Ga3CuAs2Te2 [P-4m2] by HSE06+D3 => total magnetic moment per atom 0.00 μB per atom
SrBa2TeO6 [R-3], (10-14) facet by DFT-r2SCAN => surface energy 1.12 J/m²
FeY2SbO7 [Imma], (011) facet by DFT-r2SCAN (remark: may be polar) => surface energy 1.20 J/m²
HfTiN2 [R-3m] by DFT-r2SCAN => elongation of the Wulff polyhedron 1, equilibrium crystal shape (ECS) flatness 1.01, proportion of the equilibrium particle surface occupied by the dominant facet type 100 %, ⟨γ⟩_Wulff 1.57 J/m², formation energy at a particle size of 5 nm -1.757 eV/atom, Wulff crystal sphericity 0.81
NiYGe [Pnma] by DFT-r2SCAN => calculated band gap 0.00 eV
Au2Cu3 [P4/m], (121) facet by PET-MAD => E_ads(H2O, molecular) (MLIP energies and geometries) -0.43 eV
Ta2MnAl3 [R-3m] by DFT-r2SCAN => cell volume per atom 15.2 Å³ per atom
Os2Ir [Cmcm] by DFT-r2SCAN => bulk elastic modulus 412 GPa